ZnBe2N2 (P-3m1)
functional: HSE06
computed E_g (direct): 5.07 eV

Be₂Os₂SiP (C2, monoclinic)
functional: r2SCAN
average volume per atom: 11.3 Å^3/atom

TiAlGaO₅ (Pnma, orthorhombic)
functional: r2SCAN
density: 4.02 g/cm3
decomposition energy (negative if stable): 72 meV/atom
atomisation energy per atom: 6.01 eV atom⁻¹

CrInO₃ (R-3, rhombohedral)
functional: r2SCAN
G: 85 GPa
E: 224 GPa

VNiPd (Pmmn)
functional: r2SCAN
magnetization M: 0.00 μ_B/atom

β-magnesium sulphate
functional: PBE0
computed E_g (direct): 8.62 eV
density: 2.90 g/cm3
decomposition energy (negative if stable): -63 meV/atom
experiment: MgSO4 (orthorhombic, Cmcm): density = 2.96 g/cm³

AlNi₈Y₇F₄₀ (P2, monoclinic)
functional: r²SCAN+U
density: 4.00 g/cm3
decomposition energy (negative if stable): 91 meV/atom

V₃Sc₂Ag₃O₁₂ (Ia-3d, cubic), (110)-oriented surface
functional: r2SCAN
surface energy: 1.38 J m-2

HgZr4N3 (P63/mmc), (0001) surface
functional: r2SCAN
WF: 4.00 eV

Sn₆AlBiO₁₆ (C2/m, monoclinic)
functional: r2SCAN
decomposition energy (negative if stable): 40 meV/atom
atomisation energy per atom: 4.80 eV atom⁻¹

RhNaSi₂O₆ (C2/c, monoclinic), (22-1)-oriented surface
functional: r2SCAN
surface energy: 1.39 J m-2

Pt2GeSi (Pmc21)
functional: r2SCAN
average volume per atom: 15.8 Å^3/atom

MgMo2Si2 (P4/mbm), (211) surface, slab: large
functional: r2SCAN
energy of carbon adsorption with the regularized-restored SCAN (r²SCAN) functional: 1.09 eV
energy of oxygen adsorption with the regularized-restored SCAN (r²SCAN) functional: -1.73 eV
E_ads(C) − E_ads(O) (r2SCAN): 2.81 eV

Pt₂PdBa (C2/m, monoclinic)
functional: r2SCAN
formation enthalpy: -0.64 eV atom⁻¹

NaCaMg₄Cr₄Si₅O₂₄As (I-4c2, tetragonal)
functional: r²SCANh
average volume per atom: 10.1 Å^3/atom

Ca₃GeSe₂S₂ (R-3m, rhombohedral)
functional: r²SCAN+rVV10
average volume per atom: 23.5 Å^3/atom

Pt₂RhNi (P4/mmm, tetragonal)
functional: r2SCAN
formation enthalpy: -0.07 eV atom⁻¹

RhNiO₃ (R3c, rhombohedral)
functional: r2SCAN
decomposition energy (negative if stable): 24 meV/atom
N(E_F): 0.20 per eV per atom

Al₄Ni₁₁Fe (I4/mmm, tetragonal), double counting: fixed, kelvin: 600
functional: r²SCAN+DMFT at 600 K with a fixed double counting
percentage of magnetic-ion-derived states at the poorer edge of the DMFT gap E_g, reported as 0 if E_g is zero or set by a wide band: 0.00 %

BeNiCoB (F-43m, cubic)
functional: r2SCAN
density: 7.12 g/cm3
decomposition energy (negative if stable): 131 meV/atom
atomisation energy per atom: 5.09 eV atom⁻¹
N(E_F): 0.25 per eV per atom

Li2CuN (P-3m1)
functional: r2SCAN
average volume per atom: 10.7 Å^3/atom

SrB₂S₄ (Cccm, orthorhombic)
functional: r2SCAN
density: 2.87 g/cm3
decomposition energy (negative if stable): -18 meV/atom
atomisation energy per atom: 4.81 eV atom⁻¹

AlBe₅HgCuTe₈ (P-42m, tetragonal)
functional: r2SCAN
computed E_g: 1.51 eV

Ru₂ScSb (Fm-3m, cubic), (110)-oriented surface
functional: r²SCAN+rVV10
WF: 4.11 eV